Au3O2(CO3)2 (P2_1/c, No. 14) / DFT-r2SCAN / mean atomic volume: 13.7 Å³ per atom
C20H28Ag2N4O10S2 (P-1, No. 2) / r2SCAN+rVV10 / mean atomic volume: 9.5 Å³ per atom
Fr4RhO5 (I4, No. 79) / DFT-r2SCAN / mean atomic volume: 24.5 Å³ per atom
Rb2CaMgSb2 (P-4m2, No. 115) / r2SCAN+rVV10 / mean atomic volume: 36.7 Å³ per atom
Au4ZnGa (Cmc21) / DFT-r2SCAN / mean atomic volume: 17.4 Å³ per atom
NiPt2O6 (P-31m, No. 162) / r2SCAN+U / mean atomic volume: 10.7 Å³ per atom
Sr2YAgCu2O7 (Ima2, No. 46) / r2SCAN+U / mean atomic volume: 13.1 Å³ per atom
BiPa3S8 (R-3m, No. 166) / r2SCAN+rVV10 / mean atomic volume: 30.6 Å³ per atom